Computed values

We ran r2SCAN+rVV10 on SrO-terminated tetragonal SrTiO3(001), initially clean, with 7.4 HF nm⁻² adsorbed (1.21 nm² slab cell) (remark: a rebuilt layer, which a real surface needn't reach; from a provisional projection) and found that its mean ICOHP of the intact back bonds to Sr, Ti before the modification (surface O bonded to 1 H of the added atoms) is -2.00 eV and its mean ICOHP of the intact back bonds to Sr, Ti after the modification (surface O bonded to 1 H of the added atoms) is -1.40 eV.